DFT results

formula  symmetry  system  theory  result
WSi2C3(100)  No. 119  t_film = 7.8 Å  DFT-LDA  density of states N(E) averaged over approximately EF ± 0.2 eV 0.325 states/eV per atom
NbB2  No. 164  Bi-on-Nb substitution, 1/18 substitution  GGA-PBEsol  density of states N(E) averaged over approximately EF ± 0.4 eV 0.338 states/eV per atom